the reaction RuO(Cp)* → RuO* + (Cp)* on Ru(10-11) was studied in r2SCAN+rVV10//rev-vdW-DF2 (remark: the same calculation in rev-vdW-DF2 missed its lab check; DFT didn't follow the whole path), where its activation energy from the adsorbed reactant equals 0.79 eV. Within RPBE//rev-vdW-DF2, cyclo[CH(CH₂CH₃)CH₂CH₂CH₂CH₂CH₂]* → cyclo[C(CH₂CH₃)CH₂CH₂CH₂CH₂CH₂]* + H* on Mo(111) (remark: the reactant is unbound in this method, so this means little) is found to have an activation energy from the adsorbed reactant of 0.96 eV. Within r2SCAN+rVV10//rev-vdW-DF2, cyclo[C(CHCH)CHCHCHCH]* → cyclo[C(CHC)CHCHCHCH]* + H* on Ir(111) (remark: the same calculation in rev-vdW-DF2 missed its lab check) is found to have an activation energy from the adsorbed reactant of 0.53 eV. Within RPBE//rev-vdW-DF2, SiF₂N(CH₃)₂_ads → SiFN(CH₃)₂_ads + F_ads on silicon-terminated tetragonal MoSi₂(112) is found to have an activation energy from the adsorbed reactant of 0.65 eV. Within RPBE//rev-vdW-DF2, the surface reaction Si₂Cl₆(ads) → SiCl₂SiCl₃(ads) + Cl(ads) on C49-TiSi₂(021) with Si termination (lattice parameters a < c < b) (remark: the reactant is unbound in this method, so this means little) is found to have an activation energy from the adsorbed reactant of 0.90 eV. Within r2SCAN+rVV10//rev-vdW-DF2, AlH₂(Me-amd)* decomposition to AlH₂* and Me-amd* on Rh(111) (Me-amd: N,N'-dimethylacetamidinate) (remark: the same calculation in rev-vdW-DF2 missed its lab check; a bond is so stretched that an adsorbate may be little more than its pieces; the slab's lower magnetic state isn't used) is found to have an activation energy from the adsorbed reactant of 0.70 eV.